First-principles data

According to RPBE, the GaBAs2(11-20) surface [R3m] (3.7 Å film) has a VBM depth below vacuum of 5.37 eV. According to LDA, a sheet of SnPtS2Se2 has a VBM depth below vacuum of 5.65 eV. According to PBEsol, the (110) surface plane of coloradoite (HgTe) (9.4 Å film) has a VBM depth below vacuum of 5.02 eV. As measured, HgTe (F-43m) has an ionisation energy of 5.5 eV (photoelectric threshold). At the PW91 level, the CdZnTe2(110) surface [I-42d] (8.9 Å film) shows a VBM depth below vacuum of 5.27 eV. At the vdW-DF-C09 level, a two-dimensional (2D) nanosheet of Ga2SeS [P-3m1] (4 layers) shows a VBM depth below vacuum of 5.46 eV. At the PBEsol level, the (100) surface of orthorhombic MgSiN2 [Pna21] (13.2 Å film) shows a VBM depth below vacuum of 4.86 eV. According to HSE06@PBE, the (11-20) surface of Zn2SSe [R3m] (7.8 Å film) has a VBM depth below vacuum of 6.59 eV. At the HSE06@PBE level, the GaAlS3(100) surface [C2/m] (7.6 Å film) shows a VBM depth below vacuum of 6.89 eV. According to PBE, the (11-20) surface of InAlO3 [R3c] (5.2 Å film) has a VBM depth below vacuum of 6.37 eV. At the PBE+D3(BJ) level, a two-dimensional (2D) nanosheet of berndtite (SnS2) [P-3m1] (3 layers) shows a VBM depth below vacuum of 6.67 eV. In experiments on SnS2 (P-3m1), the ionisation energy is 6.44 eV (single crystal, 300 K, slight surface contamination, possible band bending, XPS). At the PBE level, the Mg2Si(111) surface [Fm-3m] (14.6 Å film) shows a VBM depth below vacuum of 3.26 eV. At the rSCAN level, the HfO2(101) surface [P42/nmc] (11.7 Å film) shows a VBM depth below vacuum of 7.17 eV. At the LDA level, the scheelite-type PbWO4(001) surface (5.8 Å film) shows a VBM depth below vacuum of 6.28 eV. At the r2SCAN+rVV10 level, a two-dimensional (2D) nanosheet of Hf2TeSe3 [P-3m1] (2 layers) shows a VBM depth below vacuum of 5.29 eV. According to PBE0@PBE, the ZnO(110) surface [F-43m] (6.5 Å film) has a VBM depth below vacuum of 7.91 eV. In experiments on ZnO (P63mc), the ionisation energy is 7.82 eV (photoemission threshold). According to r²SCAN, the InCl(001) surface [Cmcm] (6.8 Å film) has a VBM depth below vacuum of 5.39 eV.